Calculated properties

With HISS, we obtain for interstitial H near the interface of SiO$_2$ on Si$_{0.75}$Ge$_{0.25}$(001) strained to Si (0.6 Å inside a-SiO$_2$ from interface 1, Si coordination number 1 (q = +1) and 1 (q = -1)) (remark: one site in one model; one charge is only metastable; includes a wider rearrangement of the stack; its rebonding leaves an atom further out short of a bond; the same calculation in HSE06 missed its lab check) a 0/-1 CTL relative to the Si$_{0.75}$Ge$_{0.25}$ VBM of 1.27 eV.
With r2SCAN meta-GGA, we obtain for B on Si's site with added H near the interface of pseudomorphic Si0.75Ge0.25 on Si(001) (0.7 Å into the Si0.75Ge0.25 from interface 1) (remark: one site in one model; one charge is only metastable; the passivant doesn't stay bonded at the defect; the same calculation in HSE06 missed its lab check) a 0/-1 CTL relative to the Si$_{0.75}$Ge$_{0.25}$ VBM of 1.46 eV and a 0/-2 CTL relative to the Si$_{0.75}$Ge$_{0.25}$ VBM of 0.87 eV.